{"compound": "Cu₆Si", "space_group": "P4/mmm, #123", "method": "r2SCAN meta-GGA", "formation energy [eV per atom]": 0.04}
{"compound": "Zn₄Be₃S₅Se₂", "space_group": "R3m, #160", "method": "DFT (PBEsol)", "formation energy [eV per atom]": -0.83}